Simulation summary

## the transition state in the aqueous cleavage of the Ti-N bond of Ti(NH2)3-NHTi(NH2)3 (a cluster model of a nitrogen-rich nitride of Ti) by HCl, 3 further explicit waters, etchant at 1 mol/L, its parts already together, direct path with no adduct; at this point: Ti-N breaks
ωB97M-V/SMD//B3LYP-D4 results
WBI(Ti–N_leaving): 0.05
IAO-derived charge of the titanium center: 1.38 e
intrinsic atomic orbital (IAO) charge of the departing nitrogen: -1.03 e